## reaction Ta((CH3)3CN)(N(CH3)2)3* → Ta((CH3)3CN)(N(CH3)2)2* + N(CH3)2* on Si-terminated TaSi2(10-12)
harmonic transition-state theory on rev-vdW-DF2 results
remark: this method missed its lab check on barriers
log10 of the rate constant of the forward reaction in s⁻¹ at 200 °C: 7.2
log10 of the rate constant of the forward reaction in s⁻¹ at 300 °C: 8.2
log10 of the rate constant of the forward reaction in s⁻¹ at 400 °C: 8.9
lg(k_rev/s⁻¹) at 300 °C, site-normalised, unit coverages: -5.6
log10 of the probability of reaction per surface impingement from the gas at 300 °C: 0.0

## isolated neutral Zn–Os atom pair, lowest-energy state found, with respect to the isolated atoms
scalar-relativistic ωB97M-V results
remark: not checked against measurements; lacks spin-orbit coupling, which matters here
pair potential V(r) at r = 1.6 Å: 11.62 eV
pair potential V(r) at r = 1.8 Å: 4.716 eV
pair potential V(r) at r = 2 Å: 1.510 eV
pair potential V(r) at r = 2.2 Å: 0.271 eV
pair potential V(r) at r = 2.4 Å: -0.151 eV

## HI on the (0001) surface of ruthenium
detailed balance with unit sticking on r2SCAN+rVV10//rev-vdW-DF2 results
remark: the same calculation in rev-vdW-DF2 missed its lab check on binding energies; some starts fell apart, so it may be short-lived
log10 of the desorption rate constant in s⁻¹ at 200 °C: 5.5
log10 of the desorption rate constant in s⁻¹ at 300 °C: 7.0
log10 of the desorption rate constant in s⁻¹ at 400 °C: 8.1

## a shorted capacitor of tetragonal (P4mm) PbZr0.5Ti0.5O3 (001) between Cu(001) electrodes, 17 cation planes thick, ending in PbO, ordered alloy, fcc Cu strained to fit the film, single domain, at the interface that the polarization points toward
r2SCAN+rVV10 results
remark: not checked against measurements; an interface reacted
distance between the film's outermost cation plane and the first electrode plane: 2.44 Å
electrode rumpling (first atomic layer): 0.14 Å
electrode Bader charge (half nearest the interface): -0.97 e/nm²
⟨q_Bader⟩ of the film's outermost O atoms: -1.20 e
greatest out-of-plane protrusion of the film's O atoms past its interfacial cation layer: -0.49 Å

## rhodium aluminide (No. 221), substitutional Nb on the Al sublattice at an anti-phase boundary on (110), R = 1/2[1-11], after in-plane sliding away from the ideal structure
RPBE on r2SCAN geometries results
remark: not checked against measurements
ΔE_seg (site adjacent to the fault plane, nearest position, negative = segregation favored): -0.852 eV

## HF-mediated In–P bond scission in the InP model cluster In(OH)2(H2O)-PH2 in water, 3 additional explicit H₂O, etchant at 1 mol L⁻¹, path starting with binding of the new group at the metal center
ωB97M-V/SMD//B3LYP-D4 results
remark: this method missed its lab check; no saddle was found, so a constrained structure stands in for it; includes the metal's uptake of water; the metal may hold too few waters
Gibbs energy at 25 °C of the second transition state, where the indium–fluorine bond forms, referenced to infinitely separated reactants: 38.8 kJ mol⁻¹

## CF3C(O)2CHC(O)O on the (111) surface of copper
r2SCAN+rVV10//rev-vdW-DF2 results
remark: the same calculation in rev-vdW-DF2 missed its lab check
E_f (vs. H2O(g), CH4(g), HF(g), H2(g)): 8.51 eV

## gaseous BH2(tBu), name: (tert-butyl)borane
PBE0-D3(BJ)//ωB97X-D3(BJ) results
remark: not checked against measurements
adiabatic ionization energy (AIE) including structural rearrangement of the cation: 8.85 eV

## alpha-aluminum(III) oxide, Cu on the Al site, defect conc. 1E20/cm³, zero charge, 2 unpaired e⁻, directional avg.
HSE06 (partly with r2SCAN force constants) + T-matrix and Boltzmann transport results
remark: the same calculation in r2SCAN missed its lab check; leaves out scattering by the defect's spin or reorientation
thermal conductivity (lattice part, 200 K): 59.4 W m-1 K-1
thermal conductivity (lattice part, 400 K): 23.7 W m-1 K-1
thermal conductivity (lattice part, 600 K): 15.5 W m-1 K-1

## In-Ga-Zn oxide (amorphous, 1:4:1 metal atomic ratio), O atom (bonded to 2 Ga and 1 Zn; 3.02 Å from the defect) at an O vacancy holding one H (charge +1; as H on metal; the missing O was bonded to 3 Ga; nearest metals Ga at 1.8 Å, Ga at 2.3 Å, Ga at 2.8 Å, Ga at 3.0 Å and Ga at 3.1 Å)
DFT (r2SCAN) results
remark: not checked against measurements; a learned potential made the glass; without the cell's charged background, about 0.2 eV higher per unit of positive charge; with the core hole its sign may differ
initial-state oxygen 1s core-electron binding energy minus its mean value in the film without defects: -0.37 eV
change in the atom's initial-state O 1s binding energy on introducing the defect: 0.08 eV

## monoclinic hafnium(IV) oxide, vanadium on the Hf site, total magnetization (μB): 1 for q = 0, 2 for q = -1
HISS results
remark: the host also self-traps holes; such values missed their lab check
photon energy of vertical emission on hole capture at charge -1, if radiative: 1.44 eV
vertical photoionization energy for hole emission from charge state 0: 3.91 eV

## W on Mo's site in free-standing monolayer MoSSe (Janus 2H)
r2SCAN+rVV10 results
ground-state charge for electron chemical potential at midgap: 0.00 e

## protolytic elimination of HBr from SiBr4 + HCl to form SiBr3Cl in the gas phase
transition-state theory with Eckart tunneling on PW6B95-D3(BJ)//ωB97X-D3(BJ) results
remark: the same calculation in ωB97M-V missed its lab check on rates
log₁₀ of the rate coefficient in cm³ molecule⁻¹ s⁻¹ at 100 °C in the high-pressure limit: -35.0
log₁₀ of the rate coefficient in cm³ molecule⁻¹ s⁻¹ at 200 °C in the high-pressure limit: -30.2
log₁₀ of the rate coefficient in cm³ molecule⁻¹ s⁻¹ at 300 °C in the high-pressure limit: -27.1
log₁₀ of the rate coefficient in cm³ molecule⁻¹ s⁻¹ at 400 °C in the high-pressure limit: -24.9

## [Fe(C3H2O4)(H2O)4]⁺ cation in water, octahedral, sextet, ligand bound by 2 carboxyl O; ligand, in any protonation state: malonate
ωB97M-V/SMD//B3LYP-D4 with no outer waters results
IAO partial charge of Fe: 1.94 e
intrinsic atomic orbital charge on the malonate ligand: -1.44 e
average IAO charge per water ligand: 0.12 e
q_IAO(most positive H): 0.448 e
Fe spin population: 4.34

## scandium (No. 194), glide on (10-10) with slip vector 1/3[-12-10]
PBEsol on r2SCAN geometries results
remark: not checked against measurements
unstable stacking energy, atoms relaxed only perpendicular to the fault plane: 232 mJ/m²

## defective SrTiO3 (perovskite, 8 f.u. cell, 1 Sr vacancy + 1 O vacancy), lowest-energy configuration found, zero stress, space group Cm, pseudocubic axes with a ≤ b ≤ c
r2SCAN+rVV10 results
remark: this method missed its lab check; functionals disagree on whether it's polar; the cell is polar, so this may be a frozen ferroelectric's response; omits the quantum motion that keeps real SrTiO3 non-polar
ω_soft (E ∥ a): 196 cm⁻¹
soft phonon frequency for polarization along b: 196 cm⁻¹
c-axis soft-mode frequency: 89 cm⁻¹
fraction of the a-axis ionic permittivity due to the soft mode: 0.19
relative contribution of the soft mode to the lattice dielectric constant along b: 0.19
ratio of the soft-mode dielectric strength to the ionic permittivity along c: 0.81

## GaP (P63mc), slip by 1/3[-12-10] on (10-10), between atomic planes 1.11 Å apart, between its closer planes
LDA on r2SCAN geometries results
remark: not checked against measurements
γ_us (normal and lateral relaxation): 1864 mJ/m²

## gas-phase reaction Sc(Me-amd)3 → Sc(Me-amd)2 + Me-amd, Me-amd: N,N'-dimethylacetamidinate
a collision-limit estimate on ωB97M-V//PBE0-D3(BJ) with Lindemann falloff results
remark: not checked against measurements
log10 of the upper limit to the rate constant in s⁻¹ at 300 °C in 100 Pa of N2: -21.7

## In-Ga-Zn oxide (amorphous, 1:2:1 metal atomic ratio), O atom (bonded to 3 Ga; 3.77 Å from the defect) at an O vacancy holding two H (charge +2; as one H on metal and a hydroxyl; the missing O was bonded to 2 In, 1 Ga and 1 Zn; nearest metals Zn at 2.0 Å, Ga at 2.1 Å, In at 2.5 Å, In at 2.9 Å and Ga at 3.2 Å)
DFT (r2SCAN) results
remark: not checked against measurements; a learned potential made the glass; without the cell's charged background, about 0.2 eV higher per unit of positive charge; with the core hole its sign may differ
initial-state oxygen 1s core-electron binding energy minus its mean value in the film without defects: 0.37 eV
change in the atom's initial-state O 1s binding energy on introducing the defect: 0.06 eV

## In-Ga-Zn oxide (amorphous, 3:1:2 metal atomic ratio), Zn atom (bonded to 4 O; 2.88 Å from the defect) at an O vacancy holding two H (charge +2; as one H on metal and a hydroxyl; the missing O was bonded to 2 In, 1 Ga and 1 Zn; nearest metals In at 2.0 Å, In at 2.2 Å, Ga at 2.2 Å, Zn at 2.9 Å and Ga at 3.4 Å)
DFT (r2SCAN) results
remark: not checked against measurements; a learned potential made the glass; without the cell's charged background, about 0.2 eV higher per unit of positive charge; with the core hole its sign may differ
initial-state zinc 1s core-electron binding energy minus its mean value in the film without defects: 0.54 eV
change in the atom's initial-state Zn 1s binding energy on introducing the defect: 0.48 eV

## gaseous Ir(Me-amd)(cod), name: (1,5-cyclooctadiene)(N,N'-dimethylacetamidinato)iridium
B2GP-PLYP-D3(BJ)//ωB97X-D3(BJ) results
remark: not checked against measurements; more diffuse functions might bind the anion more; the ion is at best metastable; a dipole-bound anion wouldn't show in this basis
adiabatic electron affinity (EA_a): -0.29 eV

## 6-atom bismuth cluster on the (110) surface of molybdenum, most stable 3D or vertical isomer
r2SCAN+rVV10 results
smallest Bi-Bi separation within the cluster: 2.84 Å
shortest distance to a surface Mo atom: 2.76 Å
Σq_Bader over the cluster atoms: -0.84 e
Hirshfeld net spin population N↑ − N↓ of the cluster: 0.0 Bohr magnetons
cluster–support adhesion energy, E_adh (gas-phase cluster fixed in the adsorbed geometry as reference, positive for binding): 12.59 eV

## In-Ga-Zn oxide (amorphous, 1:3:2 metal atomic ratio), O vacancy (charge +2)
DFT (r2SCAN) results
remark: not checked against measurements; a learned potential made the glass; without the cell's charged background, about 0.2 eV higher per unit of positive charge; with the core hole its sign may differ; some sites include a lasting rearrangement of the glass
average over 19 defect sites of the mean initial-state O 1s core-level binding-energy shift of O atoms within 4 Å of the defect, relative to the same atoms without the defect: 0.17 eV
ΔBE(O 1s) (initial state, with defect minus without for the same atoms, mean over O at r ≤ 4 Å from the defect, min over 19 sites): -0.01 eV
initial-state O 1s core-level shift (CLS) in binding energy, averaged over O within a 4 Å radius of the defect versus the same atoms in the pristine host, highest among 19 defect sites: 0.52 eV

## tetragonal rutile tin(IV) oxide, As on the Sn site, most stable configuration of each charge state
hybrid DFT (HSE06) results
remark: not checked against measurements
formation energy relative to the unstrained crystal at -1.5% hydrostatic volume strain, charge +1, Fermi energy at the valence band edge: -208 meV
formation energy relative to the unstrained crystal at +1.5% hydrostatic volume strain, charge +1, Fermi energy at the valence band edge: 194 meV
formation energy at -2% (001) biaxial strain relative to the unstrained crystal, charge state +1, Fermi level at the valence band maximum: -308 meV
formation energy at +2% (001) biaxial strain relative to the unstrained crystal, charge state +1, Fermi level at the valence band maximum: 206 meV
ΔE^f (q = +1, E_F = E_v, σ ∥ [100], ε = -1%): -30 meV
ΔE^f (q = +1, E_F = E_v, σ ∥ [100], ε = +1%): 26 meV

## O2 adsorption on Ni-terminated δ-Ni2Si(100), axes ordered b < a < c
RPBE//rev-vdW-DF2 results
remark: the same calculation in rev-vdW-DF2 missed its lab check on binding energies; some starts fell apart, so it may be short-lived
Gibbs adsorption energy within the harmonic approximation at 200 °C and 10 Pa: 0.03 eV
Gibbs adsorption energy within the harmonic approximation at 300 °C and 10 Pa: 0.27 eV
Gibbs adsorption energy within the harmonic approximation at 400 °C and 10 Pa: 0.51 eV

## C15 TaV2 (No. 227)
r2SCAN + Boltzmann transport with electron-phonon scattering results
remark: this method missed its lab check on Hall coefficients for a constant mean free path; the mean free path is too short for Boltzmann transport to be reliable
ordinary R_H (295 K, B → 0): 4.18 ×10⁻¹⁰ m³/C
Hall mobility limited by electron-phonon scattering at T = 295 K: 3.5 cm²/Vs

## SiC (P63mc), C on Si's site at the stacking fault (4,1) on (0001), 4H polytype, Zhdanov numbers counted towards the Si face, charge 0, relative to its cubic site in the bulk
HSE06 on r2SCAN geometries (VASP) results
remark: not checked against measurements
E_seg (cubic stacking, 0.3 Å from the fault midplane toward the cation face): 0.018 eV
segregation energy E_seg (negative if favorable) in locally cubic stacking, 2.2 Å from the fault center on the anion-face side: 0.013 eV
segregation energy E_seg (negative if favorable) in locally cubic stacking, 4.7 Å from the fault center on the anion-face side: -0.012 eV

## Cr on W's site beside an adatom of H in free-standing monolayer 2H-WS2
rev-vdW-DF2 results
remark: not checked against measurements
formation energy when neutral (from bcc Cr, H2 gas and bcc W): 1.72 eV

## α-cristobalite SiO2(101) surface with 4.9 single silanol groups per nm², band of the O-H stretch of hydrogen-bonded OH bonded to Si (the lower in wavenumber of 2 such; one mode per cell) at the reacting site after the step O-H* + Hf(MeCp)2Me(OMe) → O-Hf(MeCp)2(OMe)* + CH4, 1.6 nm² surface cell
r2SCAN+rVV10 results
remark: such values missed their lab check in r2SCAN+rVV10; the product may have lower forms
harmonic vibrational frequency: 3461 cm⁻¹
ω_harm (D in place of H): 2526 cm⁻¹

## hydrogen interstitial (H_i) in amorphous In-Ga oxide with In:Ga = 1:5, 180-atom cell, configuration 7
HSE06 + transition-state theory with r2SCAN prefactors results
remark: a learned potential made the glass; the activation energy is too high, to judge by measurements
log10 D (cm²/s) at 100 °C, q = +1: -18.7
log10 D (cm²/s) at 200 °C, q = +1: -14.9
log10 D (cm²/s) at 300 °C, q = +1: -12.5
log10 D (cm²/s) at 400 °C, q = +1: -10.8

## (001)Si/HfSiO4 structure, mean line of the regular Si atoms inside the amorphous HfSiO4 in a stack
r2SCAN ΔSCF on HSE06 geometries results
remark: one small model of the interface; the frozen core made Si's shifts 12% too large in test molecules; includes this model's interface dipole
ΔBE(Si 2p) vs. the mean in the Si interior: 3.46 eV

## NO adsorbed on a free monolayer of MoS2, with one top S in 16 missing, coverage 0.72 per nm², intact
RPBE-D3//r2SCAN+rVV10 results
remark: not checked against measurements
adsorption energy E_ads (negative = exothermic): -2.29 eV